r²SCAN predicts that a neutral scandium vacancy (next to 3 As, 2 S and 1 Se) in Sc6As3SeS2 [C2/m, #12] (periodic cell with 36 atoms) has an average outward relaxation of the first-neighbor shell around the defect of 0.015 Å and a maximum host-atom displacement of 0.094 Å.
PET-MAD-S 1.6 (machine-learned potential) gives MgY2Zn4 [C2/m] an atomic volume of 19.9 Å³ per atom.
optB86b-vdW predicts that SrRuSn3 [I4mm, #107] has a DOS within ~0.2 eV of EF of 0.726 states/eV per atom.
HSE gives WC-type ZrSe(11-20) surface (5.3 Å thin film) a work function Φ of 3.62 eV.
r2SCAN+D3(BJ) predicts that a neutral silicon vacancy in Y3Rh9Sn3Si2 [P-62m, #189] (periodic cell with 34 atoms) has a DOS within ~0.4 eV of EF of 0.374 states/eV per atom.
optB88-vdW gives rhodium at the niobium position in beta-Nb2C [P-31m, #162] (substitution level 1/18) a DOS within ~0.4 eV of EF of 0.487 states/eV per atom.
SOGGA predicts that MoNiSi(100) surface [Pnma, #62] (8.9 Å thin film) has a DOS within ~0.2 eV of EF of 0.609 states/eV per atom.
HSE predicts that SiS2(110) surface [Pna21, #33] (13.9 Å thin film) has a calculated band gap of 2.06 eV.
r²SCAN predicts that chlorine at the oxygen position in Cs2TeO2F4 [C2/m, #12] (substitution level 1/8) has an a-axis lattice constant of 11.13 Å, a unit-cell parameter b of 6.363 Å, a unit-cell parameter c of 5.170 Å, an average distance from the dopant atom to the nearest neighboring atom of 2.674 Å and a change in average atomic volume of 4.956 %.
HSE predicts that RuIrO4(110) surface [I41md, #109] (6.7 Å thin film) has a calculated band gap of 0.00 eV.
GGA-PBEsol gives a neutral nickel vacancy (12-fold site) in TiNi3Si4 [Pmc21, #26] (periodic cell with 32 atoms) a DOS within ~0.4 eV of EF of 0.447 states/eV per atom.
r²SCAN gives the (11-20) surface of YH2Cl [P6/mmm] (11.4 Å film) a conduction band minimum below the vacuum level of 3.29 eV.
HSE12s predicts that NbInS2(11-20) surface [P-6m2, #187] (6.6 Å thin film) has a calculated band gap of 0.00 eV.
r²SCAN gives a neutral C-on-Ge antisite (site 5 of 6) in Sn2Si5CGe6 [P1] (28-atom cell) an average outward relaxation of the first-neighbor shell around the defect of -0.356 Å and a maximum host-atom displacement of 0.499 Å.
DD-r2SCANH predicts that ordered ZnS0.5Se0.5 [Cm, #8] has a calculated largest Eg near the Fermi energy of 3.025 eV and a calculated E_LUMO − E_HOMO of 3.025 eV.
GGA-PBEsol predicts that the (100) surface of In3Al2P3As2 [Imm2] (6.1 Å film) has a conduction band minimum below the vacuum level of 4.89 eV.
HSE gives Sr2Mg2GaSn [Pmc21] (remark: doubtful: it includes the strain energy of another functional's geometry) an excess enthalpy over a mechanical mixture of Pnma SrMgSn and Pnma SrMgGa of 8.796 meV atom⁻¹.
HSE predicts that the (100) surface of InTaO3 [C2/m] (9.5 Å film) has an ionization potential of 5.54 eV.
vdW-DF-cx predicts that a neutral tantalum vacancy (site 3 of 3) in Ta5WAl2C4 [P-3m1, #164] (supercell size: 48 atoms, reference: pure elements) (remark: doubtful: it includes the strain energy of another functional's geometry) has an E_form of 5.14 eV.
r²SCAN gives M-TbTaO4 a magnetization M of 1.00 μB/atom.
r²SCAN gives the (110) surface of Ru4RhAl5 [P4/m] (9.4 Å film) a calculated band gap of 0.00 eV.
HSE gives arsenic at the sulfur position (next to 1 Ti and 2 Zr) in a sheet of ordered Zr0.75Ti0.25S2 (substitution level 1/24) (remark: doubtful: the k-mesh, or the interpolation on it, may be too coarse) a work function Φ of 6.42 eV.
r2SCAN+rVV10 predicts that Ag3CuAl3 [I4mm, #107] has a DOS within ~0.2 eV of EF of 0.241 states/eV per atom.
GGA-PBEsol gives RuCo2Ni2RhAl6 [Pmm2, #25] a ΔEf of -0.72 eV/atom.